Calculated properties

AsLaP₂ [#12], (010)-plane biaxial strain: +1.5%
functional: PET-OMat-S (machine-learned potential)
energy relative to the unstrained cell: 3.190 meV/atom
mean in-plane stress, positive in tension: 1.585 GPa

Au6In4SnBi [C2/m], -2.4% biaxial strain in the (010) plane
functional: PBE
remark: doubtful
energy relative to the unstrained cell: 7.057 meV/atom

La₂LuO₆Y [#156], (0001)-plane biaxial strain: -1%
functional: SevenNet-l3i5 (machine-learned potential)
energy relative to the unstrained cell: 2.171 meV/atom
mean in-plane stress, positive in tension: -2.363 GPa

niobium arsenide [#109], (100)-plane biaxial strain: -3%
functional: PBEsol
energy relative to the unstrained cell: 25.57 meV/atom
mean in-plane stress, positive in tension: -8.029 GPa

Al₈Cu₃Pt [#21], (001)-plane biaxial strain: +1.5%
functional: EAM (force field)
energy relative to the unstrained cell: 1.183 meV/atom
mean in-plane stress, positive in tension: 0.770 GPa

Fe₃Ni₃Se₈ [#12], (001)-plane biaxial strain: -3%
functional: MACE-MPA-0 (machine-learned potential)
energy relative to the unstrained cell: 11.73 meV/atom
mean in-plane stress, positive in tension: -3.940 GPa

beta-cristobalite silica [#122], (001)-plane biaxial strain: +1.5%
functional: SevenNet-0+D3(BJ) (machine-learned potential)
energy relative to the unstrained cell: 0.717 meV/atom
mean in-plane stress, positive in tension: 0.532 GPa

Mo₃O₁₂W [#6], strained +1.5% in shear between [100] and [001]
functional: rev-vdW-DF2
energy relative to the unstrained cell: 0.353 meV/atom
shear stress: 0.572 GPa